Computed values

* a free-standing (101) film of 6 cation layers cut from tetragonal (P42/nmc) HfO2, indexed on a 3.6 × 3.6 × 5.2 Å cell, bare, doped with 2 Dy for Hf and 1 O vacancy per 45 Å² cell, dopants in the middle layers: r²SCAN+rVV10 (remark: not checked against measurements; the doped film is only metastable) solution energy (taking up bixbyite Dy2O3 and giving off monoclinic HfO2) -0.197 eV per Dy, absolute difference in vacuum-level step between the doped and undoped films 0.41 eV